Simulation summary

We ran r2SCAN on Ag1 Ce3 Ge1 S7 (P63, hexagonal) and found that its formation energy from the elements is -1.69 eV/atom.
We ran r2SCAN on LaTi2Zn9 (R-3m) and found that its net spin moment is 0.00 μ_B/atom.
We ran r2SCAN on Au4 La2 Sn1 Zn3 (P-4m2, tetragonal) and found that its reflection dip wavelength λ_dip is 740 nm and its reflectivity at the dip is 62 %.
When Pd8AgSn2 (Immm) is calculated with r2SCAN, the theoretical Eg (with SOC) is 0.00 eV.